Simulation summary

HSE06 hybrid DFT run on chalcopyrite copper gallium telluride [I4̄2d, #122] finished: theoretical bandgap = 1.3 eV [lab value: band gap 1.18 eV (chalcopyrite)]
DFT (PBEsol) run on cobalt distannide (CoSn₂) [Fm3̄m, #225], ε_biax = +1% in the (001) plane, all other strains zero finished: average DOS within approximately ±0.2 eV of the Fermi level = 0.584 states/eV per atom, mean Fermi speed = 5.577 10⁵ m/s, strain energy per atom = 2.928 meV atom⁻¹, average in-plane stress (σ_xx + σ_yy)/2 (tensile > 0) = 2.394 GPa
r2SCAN-L run on HfNi₂Si₂ [I4/mmm, #139], at a pressure of 20 GPa finished: V/N = 12 Å^3/atom
DFT (PBEsol) run on ScMg₂Sb [P4/mmm, #123] finished: electrical resistivity at 300 K = 20 μΩ cm